Relaxed structures from a DFT study of CH3CHI adsorbed on Mo(110) precovered with 2.9 (CH3)3CN per nm²

They can include metastable forms and reference structures, such as a clean host or a free molecule. Learned potentials proposed many of the starting structures, and made any amorphous part.

A slab (C22H49IMo100N5), relaxed in rev-vdW-DF2 with the first 50 atoms held:
177
Lattice="13.6343 0 0 -4.5448 12.8545 0 0 0 25" pbc="T T F"
Mo 0 0 6
Mo 2.727 0 6
Mo 5.454 0 6
Mo 8.181 0 6
Mo 10.907 0 6
Mo -0.909 2.571 6
Mo 1.818 2.571 6
Mo 4.545 2.571 6
Mo 7.272 2.571 6
Mo 9.998 2.571 6
Mo -1.818 5.142 6
Mo 0.909 5.142 6
Mo 3.636 5.142 6
Mo 6.363 5.142 6
Mo 9.089 5.142 6
Mo -2.727 7.713 6
Mo 0 7.713 6
Mo 2.727 7.713 6
Mo 5.454 7.713 6
Mo 8.181 7.713 6
Mo -3.636 10.284 6
Mo -0.909 10.284 6
Mo 1.818 10.284 6
Mo 4.545 10.284 6
Mo 7.272 10.284 6
Mo 0.909 1.286 8.226
Mo 3.636 1.286 8.226
Mo 6.363 1.286 8.226
Mo 9.089 1.286 8.226
Mo 11.816 1.286 8.226
Mo 0 3.856 8.226
Mo 2.727 3.856 8.226
Mo 5.454 3.856 8.226
Mo 8.181 3.856 8.226
Mo 10.907 3.856 8.226
Mo -0.909 6.427 8.226
Mo 1.818 6.427 8.226
Mo 4.545 6.427 8.226
Mo 7.272 6.427 8.226
Mo 9.999 6.427 8.226
Mo -1.818 8.998 8.226
Mo 0.909 8.998 8.226
Mo 3.636 8.998 8.226
Mo 6.363 8.998 8.226
Mo 9.089 8.998 8.226
Mo -2.727 11.569 8.226
Mo 0 11.569 8.226
Mo 2.727 11.569 8.226
Mo 5.454 11.569 8.226
Mo 8.181 11.569 8.226
Mo 1.806 2.558 10.439
Mo 7.286 2.559 10.406
Mo 0.93 5.149 10.438
Mo -2.714 7.719 10.439
Mo 0 7.712 10.448
Mo 2.736 7.688 10.435
Mo 5.462 7.727 10.439
Mo 8.186 7.702 10.449
Mo -0.906 10.275 10.422
Mo 6.371 12.847 10.383
Mo 8.182 0.002 10.483
Mo -0.913 2.584 10.468
Mo 4.544 2.567 10.478
Mo 10 2.569 10.485
Mo -1.805 5.142 10.483
Mo 3.633 5.144 10.476
Mo 6.367 5.142 10.476
Mo 9.097 5.141 10.48
Mo -3.623 10.273 10.452
Mo 1.822 10.272 10.477
Mo 4.531 10.283 10.468
Mo 7.275 10.287 10.458
Mo 0.909 12.849 10.483
Mo 9.09 12.848 10.464
Mo -1.805 12.852 10.453
Mo 11.809 1.214 12.62
Mo 0.983 1.254 12.598
Mo 3.606 1.328 12.641
Mo 9.076 1.294 12.586
Mo 0.019 3.842 12.636
Mo 5.54 3.796 12.556
Mo -0.907 6.407 12.593
Mo 1.797 6.449 12.612
Mo 7.226 6.441 12.637
Mo 9.991 6.382 12.633
Mo 6.425 8.941 12.597
Mo -1.77 8.958 12.574
Mo 0.953 9.019 12.551
Mo 3.681 8.995 12.647
Mo 9.118 9.015 12.608
Mo -2.724 11.518 12.608
Mo 0.034 11.583 12.639
Mo 5.505 11.595 12.616
Mo 8.133 11.592 12.591
Mo 6.38 1.28 12.68
Mo 8.189 3.837 12.676
Mo 10.956 3.794 12.701
Mo 2.72 3.869 12.672
Mo 4.541 6.443 12.67
Mo 2.783 11.549 12.699
N 4.925 0.351 13.944
N 12.379 2.74 13.94
N 3.163 5.48 13.942
N 8.574 5.507 13.94
N 4.234 10.583 13.951
H -1.598 7.833 14.586
H 0.987 1.76 14.977
I 9.962 10.357 15.047
H 6.064 9.005 15.074
H 13.376 0.479 15.225
H -0.486 9.098 15.263
H 6.698 10.672 15.286
C 4.902 0.336 15.439
C 12.622 2.52 15.404
H 10.549 4.598 15.402
C 3.151 5.546 15.437
C 8.61 5.508 15.431
H 4.725 7.062 15.402
H 2.037 7.424 15.435
C 4.52 10.514 15.422
H 1.681 11.49 15.439
H 3.133 1.599 15.515
H 0.357 4.172 15.502
H 1.016 5.984 15.542
H 5.098 12.601 15.47
H 6.903 1.2 15.6
C 0.09 1.466 15.567
H 5.59 2.388 15.609
H 8.38 3.348 15.617
H 2.182 3.597 15.6
H 6.849 4.239 15.592
H 10.603 6.369 15.554
H 6.919 6.873 15.605
H 8.503 7.672 15.609
C -1.288 8.418 15.598
C 5.935 9.958 15.633
H -1.756 12.711 15.619
H 11.1 1.01 15.652
H 5.285 5.418 15.743
H 3.661 8.562 15.726
H -0.031 11.07 15.676
H 3.944 3.571 15.801
C 3.487 0.646 15.932
C 10.065 5.464 15.876
C 4.474 6.132 15.934
C 1.967 6.42 15.877
H 2.486 9.864 15.925
C 0.75 11.802 15.931
C 5.881 1.39 15.966
H 10.5 2.654 15.956
C -0.528 3.821 16.046
C 3.034 4.142 16.026
C 7.883 4.269 15.964
H -1.275 4.619 15.999
C 7.953 6.787 15.962
C 4.455 11.914 16.038
H 3.436 12.317 16.02
C 11.361 1.986 16.087
C 3.527 9.576 16.11
H -0.834 7.602 16.188
C -2.379 9.054 16.311
H 0.419 1.378 16.615
H 6.12 9.732 16.697
H 10.529 8.379 16.789
H 3.47 0.716 17.032
H 10.155 5.365 16.971
H 4.439 6.341 17.016
H 1.942 6.519 16.974
H 0.896 11.785 17.023
H 5.895 1.399 17.068
H -0.249 3.659 17.099
H 2.912 4.183 17.122
H 7.863 4.267 17.066
H 7.945 6.786 17.064
H 4.799 11.889 17.085
H 11.539 1.849 17.166
H 3.7 9.561 17.198

A slab (C22H49IMo100N5), relaxed in rev-vdW-DF2 with the first 50 atoms held:
177
Lattice="13.6343 0 0 -4.5448 12.8545 0 0 0 25" pbc="T T F"
Mo 0 0 6
Mo 2.727 0 6
Mo 5.454 0 6
Mo 8.181 0 6
Mo 10.907 0 6
Mo -0.909 2.571 6
Mo 1.818 2.571 6
Mo 4.545 2.571 6
Mo 7.272 2.571 6
Mo 9.998 2.571 6
Mo -1.818 5.142 6
Mo 0.909 5.142 6
Mo 3.636 5.142 6
Mo 6.363 5.142 6
Mo 9.089 5.142 6
Mo -2.727 7.713 6
Mo 0 7.713 6
Mo 2.727 7.713 6
Mo 5.454 7.713 6
Mo 8.181 7.713 6
Mo -3.636 10.284 6
Mo -0.909 10.284 6
Mo 1.818 10.284 6
Mo 4.545 10.284 6
Mo 7.272 10.284 6
Mo 0.909 1.286 8.226
Mo 3.636 1.286 8.226
Mo 6.363 1.286 8.226
Mo 9.089 1.286 8.226
Mo 11.816 1.286 8.226
Mo 0 3.856 8.226
Mo 2.727 3.856 8.226
Mo 5.454 3.856 8.226
Mo 8.181 3.856 8.226
Mo 10.907 3.856 8.226
Mo -0.909 6.427 8.226
Mo 1.818 6.427 8.226
Mo 4.545 6.427 8.226
Mo 7.272 6.427 8.226
Mo 9.999 6.427 8.226
Mo -1.818 8.998 8.226
Mo 0.909 8.998 8.226
Mo 3.636 8.998 8.226
Mo 6.363 8.998 8.226
Mo 9.089 8.998 8.226
Mo -2.727 11.569 8.226
Mo 0 11.569 8.226
Mo 2.727 11.569 8.226
Mo 5.454 11.569 8.226
Mo 8.181 11.569 8.226
Mo 1.8 2.588 10.411
Mo 10.021 2.58 10.425
Mo 6.33 5.136 10.44
Mo 11.803 5.136 10.426
Mo 5.451 7.718 10.441
Mo -3.64 10.305 10.438
Mo -0.897 10.28 10.45
Mo 1.824 10.284 10.386
Mo 2.717 0.017 10.46
Mo 8.189 0.011 10.466
Mo 13.626 0.002 10.491
Mo -0.903 2.568 10.469
Mo 4.533 2.57 10.462
Mo 7.278 2.568 10.454
Mo 0.909 5.142 10.479
Mo 3.632 5.144 10.483
Mo 9.074 5.149 10.451
Mo 0.001 7.691 10.473
Mo 2.728 7.712 10.487
Mo 8.176 7.716 10.469
Mo 10.9 7.721 10.479
Mo 4.54 10.28 10.468
Mo 7.269 10.278 10.452
Mo 0.921 12.85 10.464
Mo 6.362 12.839 10.471
Mo 3.636 1.275 12.562
Mo 9.077 1.27 12.639
Mo 11.714 1.321 12.618
Mo 0.027 3.829 12.599
Mo 2.712 3.843 12.648
Mo 5.495 3.826 12.623
Mo 8.161 3.852 12.555
Mo 10.827 3.918 12.583
Mo 7.245 6.441 12.613
Mo -0.94 6.462 12.634
Mo 3.626 8.995 12.592
Mo 6.29 9.028 12.599
Mo -1.881 9.057 12.591
Mo 0.951 9.058 12.621
Mo -2.697 11.539 12.618
Mo 2.697 11.548 12.63
Mo 5.528 11.526 12.622
Mo 0.013 11.569 12.569
Mo 0.948 1.272 12.66
Mo 6.337 1.296 12.663
Mo 4.527 6.407 12.689
Mo 10.033 6.415 12.656
Mo 1.771 6.466 12.686
Mo 9.058 8.978 12.671
Mo 8.199 11.571 12.694
N 7.729 0.273 13.927
N 4.138 4.738 13.944
N 8.629 7.355 13.946
N 0.382 7.509 13.928
N -4.007 12.519 13.959
I 12.104 3.054 14.938
H -1.71 8.762 14.97
H 7.28 5.378 15.17
H 6.334 7.953 15.237
H -0.303 9.853 15.246
H 5.322 12.143 15.229
H 2.181 3.465 15.335
C 7.878 0.166 15.41
C 4.016 4.636 15.432
H 1.935 5.223 15.381
C 8.4 7.249 15.421
C 0.159 7.728 15.394
H -3.355 10.39 15.373
H 4.005 10.937 15.417
H 2.306 1.033 15.533
H 4.468 2.506 15.519
H 8.997 5.163 15.547
H -1.399 6.218 15.463
H -1.959 11.494 15.456
C -3.891 12.483 15.455
H 9.364 1.756 15.552
H 5.9 3.557 15.648
H 4.075 6.81 15.603
C -0.785 8.918 15.569
H 1.955 8.938 15.631
H 7.523 9.222 15.629
H 1.621 11.693 15.643
H 7.68 2.319 15.704
H 7.915 11.333 15.71
C 4.36 11.929 15.742
H 12.217 0.236 15.807
H 5.766 0.567 15.79
H 0.716 1.802 15.8
C 2.548 4.404 15.784
C 8.112 5.781 15.772
C 7.244 8.174 15.822
C -2.982 11.315 15.831
C 4.844 3.451 15.941
H 10.509 7.06 15.87
C 1.313 0.903 15.994
C 8.373 1.507 15.969
H 0.18 5.611 15.989
H 5.601 6.005 16.009
C -0.482 6.483 16.016
H 9.884 8.721 16.024
C 1.978 12.66 16.035
C 4.514 5.925 16.09
H 2.176 7.223 16.053
C 1.476 8.063 16.101
C 8.357 12.275 16.076
C 9.652 7.664 16.191
H -1.106 9.027 16.618
H 7.865 5.671 16.841
H 4.566 11.892 16.824
H 2.392 4.347 16.873
H 7 8.071 16.892
H -2.935 11.187 16.925
H 4.791 3.394 17.041
H 1.446 0.825 17.086
H 8.463 1.459 17.066
H -0.751 6.669 17.068
H 2.067 12.588 17.131
C 11.971 3.192 17.218
H 4.247 5.944 17.159
H 1.287 8.291 17.162
H 8.43 12.224 17.174
H 9.501 7.512 17.272
H 11.791 2.116 17.425
H 10.889 5.077 17.375
H 9.799 3.658 17.46
C 10.819 4.025 17.689
H 10.902 4.016 18.796

A slab (C22H49IMo100N5), relaxed in rev-vdW-DF2 with the first 50 atoms held:
177
Lattice="13.6343 0 0 -4.5448 12.8545 0 0 0 25" pbc="T T F"
Mo 0 0 6
Mo 2.727 0 6
Mo 5.454 0 6
Mo 8.181 0 6
Mo 10.907 0 6
Mo -0.909 2.571 6
Mo 1.818 2.571 6
Mo 4.545 2.571 6
Mo 7.272 2.571 6
Mo 9.998 2.571 6
Mo -1.818 5.142 6
Mo 0.909 5.142 6
Mo 3.636 5.142 6
Mo 6.363 5.142 6
Mo 9.089 5.142 6
Mo -2.727 7.713 6
Mo 0 7.713 6
Mo 2.727 7.713 6
Mo 5.454 7.713 6
Mo 8.181 7.713 6
Mo -3.636 10.284 6
Mo -0.909 10.284 6
Mo 1.818 10.284 6
Mo 4.545 10.284 6
Mo 7.272 10.284 6
Mo 0.909 1.286 8.226
Mo 3.636 1.286 8.226
Mo 6.363 1.286 8.226
Mo 9.089 1.286 8.226
Mo 11.816 1.286 8.226
Mo 0 3.856 8.226
Mo 2.727 3.856 8.226
Mo 5.454 3.856 8.226
Mo 8.181 3.856 8.226
Mo 10.907 3.856 8.226
Mo -0.909 6.427 8.226
Mo 1.818 6.427 8.226
Mo 4.545 6.427 8.226
Mo 7.272 6.427 8.226
Mo 9.999 6.427 8.226
Mo -1.818 8.998 8.226
Mo 0.909 8.998 8.226
Mo 3.636 8.998 8.226
Mo 6.363 8.998 8.226
Mo 9.089 8.998 8.226
Mo -2.727 11.569 8.226
Mo 0 11.569 8.226
Mo 2.727 11.569 8.226
Mo 5.454 11.569 8.226
Mo 8.181 11.569 8.226
Mo 10.017 2.574 10.444
Mo -1.81 5.125 10.44
Mo 6.375 5.132 10.398
Mo 0.91 5.151 10.446
Mo -3.628 10.292 10.438
Mo 1.821 10.285 10.392
Mo -1.821 12.838 10.423
Mo 8.188 0.008 10.471
Mo 13.623 -0.001 10.465
Mo -0.906 2.568 10.496
Mo 1.822 2.582 10.471
Mo 4.539 2.558 10.48
Mo 7.285 2.577 10.474
Mo 3.643 5.139 10.464
Mo 9.082 5.146 10.451
Mo -2.723 7.709 10.48
Mo -0.007 7.708 10.466
Mo 2.727 7.721 10.457
Mo 5.465 7.704 10.463
Mo 8.183 7.728 10.472
Mo -0.898 10.276 10.456
Mo 4.536 10.289 10.46
Mo 7.27 10.275 10.456
Mo 0.907 12.844 10.474
Mo 6.355 12.836 10.454
Mo 0.995 1.24 12.579
Mo 6.379 1.276 12.61
Mo 8.168 3.839 12.584
Mo 2.696 3.882 12.65
Mo 5.476 3.884 12.639
Mo 10.871 3.893 12.618
Mo 1.871 6.369 12.588
Mo 4.555 6.423 12.571
Mo 7.246 6.388 12.629
Mo 10.067 6.382 12.574
Mo 0.943 9.026 12.612
Mo 3.625 8.985 12.577
Mo 6.327 9.008 12.642
Mo -2.65 11.502 12.6
Mo 2.728 11.518 12.643
Mo 0.026 11.595 12.583
Mo 5.492 11.562 12.636
Mo 8.16 11.604 12.589
Mo 3.666 1.302 12.664
Mo 9.093 1.273 12.656
Mo 11.811 1.351 12.693
Mo -0.017 3.872 12.688
Mo -0.866 6.463 12.672
Mo -1.857 9.007 12.657
Mo 9.089 8.954 12.653
N 4.087 2.957 13.942
N 7.659 7.995 13.922
N -0.416 8.119 13.938
N 4.068 12.491 13.936
N 12.198 2.973 13.988
I -3.964 12.4 14.911
H 10.906 4.961 15.198
H 9.588 6.772 15.299
H 0.604 10.23 15.295
C 4.139 2.962 15.436
H -0.162 4.904 15.382
H 8.153 5.716 15.43
H 1.147 6.53 15.447
C 7.709 7.856 15.41
H 1.945 8.121 15.436
C -0.237 8.224 15.421
C 4.062 12.436 15.433
H 5.918 1.756 15.485
C 12.135 3.186 15.477
H 6.255 3.51 15.524
H 9.964 3.491 15.53
H 5.882 6.682 15.541
H 5.153 10.559 15.522
H 6.205 11.999 15.516
H 3.608 0.857 15.617
H 9.62 1.482 15.579
H 2.618 4.518 15.614
H 4.286 5.132 15.593
H 9.306 9.319 15.633
H -1.155 10.196 15.553
H 2.707 10.744 15.569
H 1.883 12.326 15.596
H 11.559 1.087 15.687
H 7.86 1.608 15.703
H 2.214 1.966 15.675
H 0.65 3.352 15.717
H 5.616 8.434 15.675
C 10.889 4.027 15.785
H -1.503 6.5 15.848
C 8.598 6.664 15.777
C 1.084 7.561 15.837
H -2.355 8.063 15.84
C -0.207 9.704 15.822
H 7.665 10.004 15.753
C 5.576 2.722 15.891
C -0.25 3.949 15.924
C 5.255 11.59 15.897
C 2.776 11.779 15.94
C 8.725 1 15.988
C 3.258 1.838 15.988
C 3.644 4.316 15.96
C 6.296 7.615 15.955
C 8.287 9.137 16.018
C -1.421 7.559 16.126
C 12.076 1.867 16.263
H 13.076 1.5 16.531
H 10.856 4.293 16.855
H 8.752 6.603 16.867
H 1.173 7.519 16.934
H -0.047 9.806 16.908
H 5.641 2.675 16.99
H -0.285 4.158 17.006
H 5.305 11.559 16.998
H 2.766 11.754 17.043
H 8.807 0.99 17.087
H 3.284 1.82 17.089
H 3.65 4.327 17.062
H 6.318 7.534 17.054
H 8.34 9.059 17.116
H 11.524 2.011 17.205
H -1.307 7.625 17.22
C -3.773 12.349 17.209
H -1.673 11.806 17.377
H 8.871 11.892 17.425
H -2.754 10.379 17.494
C -2.67 11.466 17.697
H -2.706 11.568 18.802

A slab (C22H49IMo100N5), relaxed in rev-vdW-DF2 with the first 50 atoms held:
177
Lattice="13.6343 0 0 -4.5448 12.8545 0 0 0 25" pbc="T T F"
Mo 0 0 6
Mo 2.727 0 6
Mo 5.454 0 6
Mo 8.181 0 6
Mo 10.907 0 6
Mo -0.909 2.571 6
Mo 1.818 2.571 6
Mo 4.545 2.571 6
Mo 7.272 2.571 6
Mo 9.998 2.571 6
Mo -1.818 5.142 6
Mo 0.909 5.142 6
Mo 3.636 5.142 6
Mo 6.363 5.142 6
Mo 9.089 5.142 6
Mo -2.727 7.713 6
Mo 0 7.713 6
Mo 2.727 7.713 6
Mo 5.454 7.713 6
Mo 8.181 7.713 6
Mo -3.636 10.284 6
Mo -0.909 10.284 6
Mo 1.818 10.284 6
Mo 4.545 10.284 6
Mo 7.272 10.284 6
Mo 0.909 1.286 8.226
Mo 3.636 1.286 8.226
Mo 6.363 1.286 8.226
Mo 9.089 1.286 8.226
Mo 11.816 1.286 8.226
Mo 0 3.856 8.226
Mo 2.727 3.856 8.226
Mo 5.454 3.856 8.226
Mo 8.181 3.856 8.226
Mo 10.907 3.856 8.226
Mo -0.909 6.427 8.226
Mo 1.818 6.427 8.226
Mo 4.545 6.427 8.226
Mo 7.272 6.427 8.226
Mo 9.999 6.427 8.226
Mo -1.818 8.998 8.226
Mo 0.909 8.998 8.226
Mo 3.636 8.998 8.226
Mo 6.363 8.998 8.226
Mo 9.089 8.998 8.226
Mo -2.727 11.569 8.226
Mo 0 11.569 8.226
Mo 2.727 11.569 8.226
Mo 5.454 11.569 8.226
Mo 8.181 11.569 8.226
Mo 1.806 2.558 10.439
Mo 7.286 2.559 10.406
Mo 0.93 5.149 10.439
Mo -2.714 7.719 10.438
Mo 0 7.712 10.448
Mo 2.736 7.688 10.435
Mo 5.462 7.727 10.439
Mo 8.186 7.702 10.449
Mo -0.906 10.275 10.422
Mo 6.371 12.847 10.384
Mo 8.182 0.002 10.483
Mo -0.913 2.584 10.468
Mo 4.544 2.567 10.477
Mo 10 2.569 10.485
Mo -1.805 5.142 10.483
Mo 3.633 5.144 10.476
Mo 6.366 5.142 10.476
Mo 9.097 5.141 10.48
Mo -3.623 10.273 10.453
Mo 1.821 10.272 10.477
Mo 4.531 10.283 10.468
Mo 7.275 10.287 10.459
Mo 0.909 12.849 10.483
Mo 9.09 12.848 10.463
Mo -1.805 12.852 10.453
Mo 11.809 1.215 12.62
Mo 0.983 1.253 12.598
Mo 3.606 1.327 12.642
Mo 9.076 1.294 12.586
Mo 0.018 3.841 12.637
Mo 5.54 3.796 12.556
Mo -0.907 6.407 12.592
Mo 1.797 6.448 12.612
Mo 7.225 6.441 12.637
Mo 9.991 6.383 12.633
Mo 6.424 8.941 12.597
Mo -1.77 8.958 12.573
Mo 0.952 9.018 12.552
Mo 3.679 8.994 12.645
Mo 9.12 9.015 12.608
Mo -2.724 11.519 12.609
Mo 0.034 11.584 12.638
Mo 5.505 11.595 12.617
Mo 8.133 11.592 12.591
Mo 6.381 1.28 12.679
Mo 8.19 3.837 12.677
Mo 10.955 3.794 12.7
Mo 2.719 3.868 12.672
Mo 4.539 6.441 12.671
Mo 2.783 11.548 12.7
N 4.926 0.351 13.944
N 12.376 2.74 13.941
N 3.163 5.48 13.943
N 8.574 5.509 13.941
N 4.235 10.58 13.949
H -1.6 7.833 14.601
H 0.968 1.733 14.988
I 9.96 10.361 15.046
H 6.046 8.97 15.055
H 13.34 0.47 15.238
H -0.485 9.099 15.268
H 6.701 10.63 15.278
C 4.909 0.335 15.438
C 12.61 2.521 15.406
H 10.56 4.625 15.403
C 3.144 5.535 15.439
C 8.61 5.514 15.432
H 4.713 7.057 15.429
C 4.522 10.494 15.419
H 1.705 11.505 15.431
H 3.127 1.581 15.522
H 0.368 4.151 15.516
H 1.007 5.968 15.532
H 2.024 7.411 15.453
H 5.14 12.567 15.496
H 11.06 1.038 15.637
H 6.906 1.204 15.601
C 0.065 1.454 15.577
H 5.591 2.39 15.602
H 8.391 3.352 15.617
H 2.185 3.578 15.573
H 6.856 4.238 15.601
H 10.592 6.397 15.554
H 6.907 6.864 15.6
H 8.485 7.677 15.606
C -1.289 8.423 15.606
C 5.931 9.921 15.622
H -1.744 12.69 15.627
H 3.624 8.556 15.675
H -0.002 11.064 15.671
H 3.944 3.561 15.793
H 5.276 5.41 15.755
C 3.492 0.632 15.937
C 10.066 5.485 15.877
C 4.462 6.12 15.948
C 1.955 6.4 15.88
H 2.483 9.876 15.941
C 0.772 11.805 15.926
C 5.883 1.394 15.964
H 10.492 2.689 15.96
C -0.53 3.817 16.049
C 3.028 4.124 16.015
C 7.892 4.272 15.967
H -1.264 4.625 15.987
C 7.942 6.788 15.959
C 4.476 11.889 16.05
H 3.466 12.314 16.023
C 11.339 2.003 16.083
C 3.52 9.559 16.096
H -0.836 7.612 16.204
C -2.377 9.067 16.317
H 0.389 1.367 16.627
H 6.118 9.684 16.682
H 10.529 8.396 16.798
H 3.479 0.702 17.037
H 10.157 5.389 16.972
H 4.42 6.316 17.032
H 1.92 6.485 16.979
H 0.921 11.786 17.018
H 5.895 1.407 17.066
H -0.267 3.656 17.107
H 2.894 4.154 17.109
H 7.878 4.268 17.069
H 7.932 6.789 17.061
H 4.807 11.847 17.1
H 11.514 1.851 17.161
H 3.713 9.502 17.18
